DFT results

crystal  method  remark  bond dissociation energy at 0 K [eV]
the gas-phase dissociation SiCpH → SiH + Cp  PBE0-D3(BJ)//ωB97X-D3(BJ)  not checked against measurements  3.12
gas-phase dissociation SiH(OEt) → SiH + OEt  CCSD(T)//ωB97X-D3(BJ)  not checked against measurements; a structure keeps a stray imaginary mode  4.68